Computed values

PET-OMat-S (machine-learned potential) gives Ca2Fe2N3 in #12 (-0.8% uniaxial strain along [010]) an average volume per atom of 13 A^3/atom.

r²SCAN+D3(BJ) gives CrCoTe in #63 (at 4 GPa) an average volume per atom of 17 A^3/atom.